Simulation summary

Si (silicon), oxygen–fluorine defect pair (Oᵢ–Fᵢ), charge 0, spin 1/2, about Cs symmetry, nucleus: Si with 3 Si at 2.31 to 2.33 Å and 1 F at 2.40 Å, with the most spin; PBEsol on HSE06 geometries (remark: this charge is never the stable one); Voronoi spin population of the atom 0.260 electrons